DFT results

Formula, Symmetry, Case, Method, Remark, Result
"ZrO2(-111) (monoclinic, fluorinated surface, 18.0 F/nm²)", -, "reaction Zr(OCH3)* + F* + Si(CH3)3(OCH3)(g) → Zr(OCH3)2* + SiF(CH3)3(g) at a top Zr atom (originally bonded to already come out onto the surface, 6.4 Å from its site, and has 6 F), in a rebuilt form of the surface, 1.33 nm² cell", r²SCAN+rVV10, "not checked against measurements; includes a rearrangement of the surface; the surface has many rebuilt forms, and lower ones may exist; the surface is metastable, as it has a lower form", reaction energy of the ligand's uptake -0.57 eV
gas-phase dissociation HfBr(NMe2)3 → HfBr(NMe2)2 + NMe2, -, -, PBE0-D3(BJ)//ωB97X-D3(BJ), not checked against measurements, 0 K bond dissociation energy 4.07 eV
aqueous-phase reaction of the [BF3-F]⁻ anion with water to break the B-F bond, -, "3 further explicit waters, in pure water, direct path with no adduct", r²SCAN-D4/SMD//B3LYP-D4, this method missed its lab check; the change with temperature is unreliable, decadic logarithm of the Eyring–Polanyi rate per bond in s⁻¹ at 80 °C in neat water -6.7; decadic logarithm of the Eyring–Polanyi rate per bond in s⁻¹ at 160 °C in neat water -3.9
a-TiO2 (4.1 OH/nm²), -, "reaction O-H* + TiCl4 → O-TiCl3* + HCl at a full inhibitor layer of aniline (bound by aniline + OH* → C6H6N* + H2O; 2.7 per nm²), less one molecule per cell,, 1.46 nm² cell, gas at 10 Pa", transition-state theory on r²SCAN+rVV10, not checked against measurements; one patch of a glass that a learned potential made; with estimated vibrations, log10[k_des(product) (s⁻¹)] at 250 °C 12.5; log10 of the fraction of impinging molecules that react at 250 °C 0.0
gas-phase dissociative electron attachment e⁻ + Si(OH)2(OEt) → Si(OH)2 + OEt⁻, -, -, PBE0-D3(BJ)//ωB97X-D3(BJ), not checked against measurements, minimum energy thermochemically required for the reaction at 0 K 1.33 eV
clean Cu(111) surface, -, "bis(ethylcyclopentadienyl)ruthenium adsorbed on a full inhibitor layer of 1,3-dimethylimidazol-2-ylidene (bound by IMe → C5H7N2* + ½ H2; 3.4 per nm²), less one molecule per cell,, 1.48 nm² cell", r²SCAN+rVV10, not checked against measurements, ΔE_ads for the molecularly adsorbed state (negative = stable) -0.88 eV
H2 molecule at an interstitial site in amorphous InGaZnO with an In:Ga:Zn ratio of 5:1:3, -, mean over sites beside voids, r²SCAN + transition-state theory, a learned potential made the glass; not checked against measurements, "log10 of the lowest-barrier hop rate per second for H2 migration, charge 0, at 100 °C -4.4; log10 of the lowest-barrier hop rate per second for H2 migration, charge 0, at 250 °C 0.4; log10 of the lowest-barrier hop rate per second for H2 migration, charge 0, at 400 °C 3.1"
clean AlAs(110), -, "reaction PH3(g) → PH2* + H* (dissociative adsorption; PH2 goes to the Al atom and H to the As atom) at two bonded surface atoms (bare Al and bare As), 1.36 nm² cell", r²SCAN+rVV10, -, Bader charge of reacting As (TS) -1.63 e; Bader charge of reacting Al (TS) 2.10 e; Bader charge of reacting P (TS) 0.51 e; Bader charge of reacting H (TS) 0.03 e
neutral O atom interacting with a neutral Cs atom in vacuum, -, "lowest electronic state found, head-on collision, by centre-of-mass energy", scalar-relativistic PBE0, not checked against measurements, r_min(E = 1 eV) 1.572 Å; r_min(E = 3 eV) 1.492 Å; r_min(E = 10 eV) 1.339 Å; r_min(E = 30 eV) 1.158 Å; r_min(E = 100 eV) 0.932 Å; r_min(E = 300 eV) 0.702 Å
reaction CH* → C* + H* on Ni/Si-terminated NiSi(010) (axes b < a < c), -, -, optB88-vdW//rev-vdW-DF2, the same calculation in rev-vdW-DF2 missed its lab check, reaction barrier measured from the adsorbed reactant 1.04 eV
Li_Ta substitutional defect in amorphous Ru50Ta50, -, mean over sites, r²SCAN, not checked against measurements; a learned potential made the glass; only 2 sites gave a value; sites were chosen for an easy hop of the host's atom, energy gained on bringing a Ta vacancy from far away to a neighbouring site 0.00 eV; vacancy-mediated migration barrier into an adjacent Ta vacancy 0.12 eV
"thermal ALD of WSi2 on Si-terminated tetragonal WSi2(112) from W((CH3)3CN)2(N(CH3)2)2, then SiHCl3, then H2", -, "doses: 10 Pa for 2 s then 100 Pa for 10 s then 100 Pa for 10 s, with 5 s purges", a mean-field microkinetic model on optB88-vdW//rev-vdW-DF2 (worse than guessing on published processes), "this model missed its lab check; growth from the precursor alone may be false; the model has no sink for the precursor's carbon, so any that stays limits growth; some by-products' volatility is assumed; saturation is unsure, as dense layers rebuild the surface; no growth of WSi2, with solid Si3N4 favoured; that may be false, as this functional puts deposition too far uphill; not yet steady", net growth per cycle (GPC) of Si at 300 °C 0.00 atoms/nm²; net growth per cycle (GPC) of W at 300 °C 0.0077 atoms/nm²; net growth per cycle (GPC) of Si at 400 °C -0.029 atoms/nm²; net growth per cycle (GPC) of W at 400 °C 0.00 atoms/nm²
GeO2/Ge(001) interface with a nearby oxygen vacancy, -, "1.9 Å into the amorphous GeO2 from interface 1, total charge 0, reaction: Ge-Ge + H2 → Ge-H + H-Ge", r²SCAN+rVV10 + transition-state theory with a kT/h prefactor, one path at one site in one model; not checked against measurements, "log10 of the zero-point-energy-corrected forward reaction frequency in Hz (s⁻¹) at 125 °C -14.7; log10 of the zero-point-energy-corrected forward reaction frequency in Hz (s⁻¹) at 400 °C -3.2; log10 of the backward rate constant in s⁻¹, including ZPE correction, at 125 °C -7.5; log10 of the backward rate constant in s⁻¹, including ZPE correction, at 400 °C 1.1"
cubic AsB, "F-43m, No. 216", "P at the B position (PB), neutral, 1e20 defects/cm³", HSE06 (partly with r²SCAN force constants) + T-matrix and Boltzmann transport, "the same calculation in r2SCAN missed its lab check; rough, as its electronic state depends on the k-points; the force constants are rough", κph at T = 200 K 115 W/(m K); κph at T = 400 K 90.5 W/(m K); κph at T = 600 K 78.2 W/(m K)
gaseous Ru(EtCp)(CO), -, name: carbonyl(ethylcyclopentadienyl)ruthenium, ωB97M-V//ωB97X-D3(BJ), not checked against measurements, vertical ionization energy 6.43 eV; adiabatic ionisation energy 6.21 eV; VEA 0.82 eV; adiabatic electron affinity 1.06 eV; vertical photodetachment energy of the anion 1.26 eV
Si2Cl6 on Si-terminated NbSi2(10-12) with a preadsorbed CH3O density of 3.9 × 10¹⁴ cm⁻², -, 1.53 nm² cell, RPBE//rev-vdW-DF2, "the same calculation in rev-vdW-DF2 missed its lab check on clean surfaces; the surface itself rearranges; the layer rearranges into a higher form than its reference, and a lower one may exist; an adsorbed state may be short-lived; it binds differently on the clean surface", adsorption energy relative to that on the clean surface (positive = destabilized) 0.46 eV
clean Mo(110) surface, -, "surface Mo atom (bonded to 10 Mo, and to 2 C of the adsorbate; level with the adsorbate-free surface's top heavy atom; one of 2 alike) beside intact adsorbed 3-hexyne, coverage 0.89 per nm²", PBEsol ΔSCF on r²SCAN+rVV10 geometries, "its lab check passed, but had no case like this", Fermi-referenced Mo 3d5/2 XPS binding energy calibrated to a single measured peak 227.84 eV; Mo 3d5/2 CLS relative to the substrate component -0.06 eV
"3-atom Ni cluster on Ru(0001), with a full layer of H in fcc hollows", -, "lowest form found, including any reaction with the surface", r²SCAN+rVV10, "it reacts with the surface, and a lower structure may well be missing", "minimum intra-cluster Ni-Ni bond length 2.41 Å; d_min to surface H 1.70 Å; overall charge state of the cluster from Bader charge analysis 0.76 e; ms of the cluster (Hirshfeld, net) 0.6 μB; E_adh, frozen free-cluster reference (positive = bound) 8.26 eV"
amorphous In-Ga mixed oxide with a molar In-to-Ga ratio of 1:2, -, "O atom (bonded to 2 In and 1 Ga; 3.52 Å from the defect) at an O vacancy (charge 0; the missing O was bonded to 2 In and 1 Ga; nearest metals Ga at 1.6 Å, In at 1.9 Å, In at 2.4 Å, Ga at 3.0 Å and Ga at 3.4 Å)", r²SCAN, such values missed their lab check; a learned potential made the glass, NQCC C_Q for ¹⁷O 4.90 MHz; quadrupolar asymmetry 0.70
3C-CSi, -, "Be at the C position (BeC), with the pure elements as reservoirs", HSE06, not checked against measurements, formation energy at the VBM for charge state 0 5.87 eV; formation energy at the VBM for charge state -1 7.57 eV
"Si(110), with one H on each top Si atom", -, -, HSE06//r²SCAN+rVV10, "a thin slab's edges, which may be those of its other face", "valence band edge energy on the absolute vacuum scale -5.05 eV; energy of the bottom of the conduction band, with the vacuum level as zero -3.41 eV"
"amorphous MoO3, OH coverage 4.1 nm⁻² (native MoOx model)", -, "reaction O-H* + Ru(tmm)(CO)3 → O-Ru(CO)3(tmm·H)* (Ru(tmm)(CO)3 = tricarbonyl(trimethylenemethane)ruthenium) at a full inhibitor layer of acetic acid (bound by AcOH + OH* → C2H3O2* + H2O; 4.1 per nm²), less one molecule per cell,, 1.46 nm² cell", HSE06-D3(BJ)//r²SCAN+rVV10, not checked against measurements; a structure isn't fully relaxed; one patch of a glass that a learned potential made; the reference layer relaxed to a lower form, reaction energy from the separated reactants to the adsorbed products -0.77 eV
dimerized Si0.5Ge0.5(100)-(2×1) with all dimer atoms singly capped by hydrogen, -, "etch step (*GeH)(*Si)2SiH + HF(g) → (*Si)2SiHF + *GeH2 (HF breaking the Si-Ge dimer bond), at the Si that starts bonded to H at 1.49, Si at 2.35, Si at 2.36 and Ge at 2.46 Å, whose 2.46 Å bond breaks, 1.22 nm² cell", transition-state theory on HSE06-D3(BJ)//r²SCAN+rVV10 with a ωB97M-V cluster correction, r2SCAN+rVV10 missed its lab check on barriers; one random arrangement of the alloy, "log₁₀[r(1 Torr, 25 °C)/s⁻¹] for reaction from the gas phase (r per free site) -19.3; log₁₀[r(1 Torr, 250 °C)/s⁻¹] for reaction from the gas phase (r per free site) -9.5; log₁₀[r(1 Torr, 600 °C)/s⁻¹] for reaction from the gas phase (r per free site) -4.2; common logarithm of the rate coefficient in s⁻¹ for crossing the barrier from the adsorbed state at 25 °C -12.4"
amorphous In-Zn mixed oxide with a molar In-to-Zn ratio of 1:5, -, "Zn atom (bonded to 4 O; 2.74 Å from the defect) at interstitial H (charge +1; as a hydroxyl; nearest metals Zn at 2.4 Å, Zn at 2.4 Å, Zn at 2.6 Å, Zn at 2.7 Å and Zn at 2.7 Å)", HSE06 on r²SCAN geometries, such values missed their lab check; a learned potential made the glass, ⁶⁷Zn quadrupole coupling constant (C_Q) 28.5 MHz